compound & symmetry & system & theory & remark & interaction energy of the pair (negative for attraction) [eV] \\
\hline
Ca$_{6}$GaAu$_{7}$ & P1 & dopants on mutually distant sites & DFT-r2SCAN & doubtful: the cells may differ in a second way, such as a distortion that only some of them made, so their differences needn't come from the stated change & -0.221 \\
Y$_{6}$Li$_{2}$Cu$_{10}$Sn$_{3}$Ge$_{9}$ & P2 & dopants on mutually distant sites & vdW-DF2 & doubtful: it includes the strain energy of another functional's geometry & -0.139 \\
Mg$_{2}$Cd$_{4}$Hg$_{2}$AsTe$_{7}$ & P1 & close dopant pair & DFT-PBEsol & - & -0.022 \\
Ba$_{3}$AlSb$_{2}$SO$_{8}$ & Cm & pair in the middle configuration & DFT-PBEsol & doubtful: the cells may differ in a second way, such as a distortion that only some of them made, so their differences needn't come from the stated change & -1.214 \\
Al$_{16}$P$_{10}$SiAs$_{5}$ & Cc & dopants on mutually distant sites & DFT-r2SCAN & - & -0.074 \\
Sc$_{6}$Te$_{5}$BrS$_{6}$ & Imm2 & pair in the middle configuration & DFT-PBEsol & doubtful & 0.015 \\
Sn6Ge14As & Cm & middle pair & DFT-HSE06 & doubtful: it includes the strain energy of another functional's geometry & 0.430 \\
Ir$_{6}$Cu$_{6}$Al$_{11}$Ga & Cm & dopants on mutually distant sites & DFT-HSE06 & doubtful: it includes the strain energy of another functional's geometry & 0.011 \\
Mg$_{7}$CuSi$_{4}$ & P$\bar{1}$ & close dopant pair & CHGNet 0.3.0 (machine-learned potential) & - & 0.019 \\
Mg7PdC4 & Amm2 & middle pair & MS1 & - & -0.700 \\
La$_{3}$Co$_{3}$Ni$_{3}$As$_{5}$P & Cmme & close dopant pair & PET-OMat-S (machine-learned potential) & - & -0.070 \\
Sr$_{7}$CaSb$_{2}$As$_{2}$ & Immm & close dopant pair & HSE12 & doubtful: it includes the strain energy of another functional's geometry & -0.020 \\